{"formula": "monoclinic zirconium(IV) oxide", "sg": "P2_1/c", "case": "Cl_O-Y_Zr associate, charge -1, spin 1/2, on the O site with 3 Zr at a mean 2.09 Å, about C1 symmetry, nucleus: Zr with 7 O at 2.06 to 2.29 Å, 3.11 Å from the atom with the most spin", "xc": "HSE06 hybrid DFT", "remark": "not checked against measurements; the sign means little, as η is near 1", "quadrupole coupling eQVzz/h of ⁹¹Zr [MHz]": 8.90, "field-gradient asymmetry η": 0.97}